DFT results

bare TiO₂ anatase (101) surface, C atom (bonded to 2 H, C and S) of intact adsorbed BuSH, θ = 0.86 nm⁻² by r2SCAN on r2SCAN+rVV10 geometries -> ground-state QTAIM charge of C -0.03 e, C Bader charge (core-hole state, incl. hole charge) -1.07 e, increase in the adsorbate's Bader electron population with the core hole (an overestimate of the charge transfer) 0.13
α-cristobalite SiO2(101) with 4.9 single silanols per nm², C atom (in C9H24N3O3Zr; bonded to H, N, C and O) of the adsorbed product of the step O-Zr(NEtMe)3* + O3 → O-Zr(NEtMe)2(NMeCHMe-OOOH)* (earlier: Zr(NEtMe)4 binds at O-H and loses NEtMe as HNEtMe), coverage 0.61 per nm² by r2SCAN on r2SCAN+rVV10 geometries (remark: the product may have lower forms) -> ground-state QTAIM charge of C 0.74 e, C Bader charge (core-hole state, incl. hole charge) -0.37 e, increase in the adsorbate's Bader electron population with the core hole (an overestimate of the charge transfer) 0.08
adsorbate-free Al (111) facet, C atom (bonded to 3 F and C; one of 2 alike) of intact adsorbed hexafluoroacetylacetone (enol), θ = 0.91 nm⁻² by r2SCAN on r2SCAN+rVV10 geometries -> ground-state QTAIM charge of C 1.82 e, C Bader charge (core-hole state, incl. hole charge) 0.78 e, increase in the adsorbate's Bader electron population with the core hole (an overestimate of the charge transfer) 0.56, spread of the C 1s initial-state shifts across like atoms (highest minus lowest) 0.22 eV
4H-SiC, P–Cl defect pair (P_Si–Cl_C), 4H, q = +2, sites: C (4 Si at 1.89 Å) and Si (4 C at 1.89–1.90 Å) by DFT-r2SCAN -> average partial charge from Bader analysis of 2 carbon atoms 2.1 Å away from the defect center -2.49 e, Bader charge of one C atom 2.2 Å from the defect center -2.48 e, average partial charge from Bader analysis of 4 silicon atoms 3.0 Å away from the defect center 2.72 e, average partial charge from Bader analysis of 2 carbon atoms 3.4 Å away from the defect center -2.73 e, average partial charge from Bader analysis of 4 silicon atoms 3.5 Å away from the defect center 2.73 e, average partial charge from Bader analysis of 3 carbon atoms 4.1 Å away from the defect center -2.72 e
Hf (P63/mmc), interstitial C, most stable site, C next to 6 Hf by DFT-r2SCAN -> QTAIM atomic charge q(C) -2.22 e, V_Bader(C) 13.0 Å^3
adsorbate-free Ta (110) facet, C atom (bonded to O and 2 C, and to Ta of the surface) of intact adsorbed acetylacetone (enol), θ = 0.81 nm⁻² by r2SCAN on r2SCAN+rVV10 geometries -> ground-state QTAIM charge of C 0.15 e, C Bader charge (core-hole state, incl. hole charge) -0.68 e, increase in the adsorbate's Bader electron population with the core hole (an overestimate of the charge transfer) 0.76
monoclinic HfO₂(-111) hydroxylated to 2.3 bridged and 2.3 terminal OH groups/nm², C atom (in C3H7AlO; bonded to 3 H and C; one of 2 alike) of the adsorbed product of the step O-H* + O-AlMe(OiPr)* → (O)2Al(OiPr)* + CH4 (earlier: AlMe2(OiPr) monomer binds at O-H and loses Me as CH4), θ = 0.76 nm⁻² by r2SCAN on r2SCAN+rVV10 geometries (remark: the product may have lower forms) -> ground-state QTAIM charge of C 0.06 e, C Bader charge (core-hole state, incl. hole charge) -1.08 e, increase in the adsorbate's Bader electron population with the core hole (an overestimate of the charge transfer) 0.10, spread of the C 1s initial-state shifts across like atoms (highest minus lowest) 0.16 eV
adsorbate-free Cu (111) facet, C atom (bonded to 2 H, N and C; one of 2 alike) of intact adsorbed trimethyl(pyrrolidino)silane, θ = 0.67 nm⁻² by r2SCAN on r2SCAN+rVV10 geometries -> ground-state QTAIM charge of C 0.26 e, C Bader charge (core-hole state, incl. hole charge) -0.77 e, increase in the adsorbate's Bader electron population with the core hole (an overestimate of the charge transfer) 0.34, spread of the C 1s initial-state shifts across like atoms (highest minus lowest) 0.05 eV
(0001)-oriented β-Si₃N₄ with surface concentrations of 6.0 × 10¹⁴ NH₂/cm² and 6.0 × 10¹⁴ NH/cm², C atom (in a molecule with no bond to the surface; bonded to H and 2 C; one of 4 alike) of intact adsorbed benzotriazole, θ = 0.67 nm⁻² by r2SCAN on r2SCAN+rVV10 geometries -> ground-state QTAIM charge of C -0.04 e, C Bader charge (core-hole state, incl. hole charge) -1.23 e, increase in the adsorbate's Bader electron population with the core hole (an overestimate of the charge transfer) 0.09, spread of the C 1s initial-state shifts across like atoms (highest minus lowest) 0.10 eV
bare (111) face of Cu₂O, C atom (in C4H10Al; bonded to 3 H and C, and to Cu of the surface; one of 2 alike) of reacted AlEt3 (split into C4H10Al (on Cu and O) and C2H5O (with O from the slab, with no bond to the surface)), θ = 0.81 nm⁻² by r2SCAN on r2SCAN+rVV10 geometries (remark: another termination may be more stable; the surface is metastable, as it has a lower form; other products may be lower) -> ground-state QTAIM charge of C -0.09 e, C Bader charge (core-hole state, incl. hole charge) -1.09 e, increase in the adsorbate's Bader electron population with the core hole (an overestimate of the charge transfer) 0.25, spread of the C 1s initial-state shifts across like atoms (highest minus lowest) 0.06 eV
Ru(0001) fully covered with fcc-site H, C atom (in C12H33HfN4, which has no bond to the surface; bonded to 2 H, N and C; C-N 1.46 Å, C-C 1.51 Å) of reacted Hf(NEtMe)4 (turned into C12H33HfN4 (with H from the slab, with no bond to the surface)), θ = 0.63 nm⁻² by r2SCAN on r2SCAN+rVV10 geometries (remark: other products may be lower) -> ground-state QTAIM charge of C 0.35 e
a-InGaZnO₄ functionalized with OH at 6.9 groups/nm², C atom (in C12H33N4Zr; bonded to 3 H and C; one of 4 alike) of reacted Zr(NEtMe)4 (turned into C12H33N4Zr (with H from the slab, on Ga and O)), θ = 0.43 nm⁻² by r2SCAN on r2SCAN+rVV10 geometries (remark: one small patch, and a learned potential made the glass; the surface is metastable, as it has a lower form; other products may be lower) -> ground-state QTAIM charge of C 0.00 e, C Bader charge (core-hole state, incl. hole charge) -1.08 e, increase in the adsorbate's Bader electron population with the core hole (an overestimate of the charge transfer) 0.12, spread of the C 1s initial-state shifts across like atoms (highest minus lowest) 0.26 eV
V2N (P-31m), C migration by the interstitial mechanism, on the way C takes a site of N and pushes that atom out, at the highest saddle for diffusion in three dimensions, C next to 6 V by DFT-r2SCAN -> QTAIM atomic charge q(C) -1.40 e, V_Bader(C) 10.1 Å^3
a-Al₂O₃ functionalized with OH at 7.2 groups/nm², C atom (bonded to 3 H and C; one of 8 alike) of intact adsorbed Ti(OiPr)4, θ = 0.45 nm⁻² by r2SCAN on r2SCAN+rVV10 geometries (remark: one small patch, and a learned potential made the glass; the surface is metastable, as it has a lower form; a bond of the surface opens) -> ground-state QTAIM charge of C 0.07 e, C Bader charge (core-hole state, incl. hole charge) -1.10 e, increase in the adsorbate's Bader electron population with the core hole (an overestimate of the charge transfer) 0.08, spread of the C 1s initial-state shifts across like atoms (highest minus lowest) 0.61 eV
clean, distorted cubic TaN(100) surface, C atom (in C12H30N4W; bonded to 3 H and N; one of 4 alike) of reacted W(NtBu)2(NMe2)2 (split into C10H24N3W (on N and Ta) and C2H6N (on Ta)), θ = 0.65 nm⁻² by r2SCAN on r2SCAN+rVV10 geometries (remark: the thin slab distorts; the surface is metastable, as it has a lower form; other products may be lower) -> ground-state QTAIM charge of C 0.32 e, C Bader charge (core-hole state, incl. hole charge) -0.78 e, increase in the adsorbate's Bader electron population with the core hole (an overestimate of the charge transfer) 0.55, spread of the C 1s initial-state shifts across like atoms (highest minus lowest) 0.31 eV
clean Si-Co-Si trilayer-terminated CoSi₂(111), C atom (bonded to 3 H and N; C-N 1.49 Å; one of 5 alike) of intact adsorbed Al(NMe2)3, θ = 0.91 nm⁻² by r2SCAN on r2SCAN+rVV10 geometries -> ground-state QTAIM charge of C 0.28 e, C Bader charge (core-hole state, incl. hole charge) -0.82 e, increase in the adsorbate's Bader electron population with the core hole (an overestimate of the charge transfer) 0.40, spread of the C 1s initial-state shifts across like atoms (highest minus lowest) 0.40 eV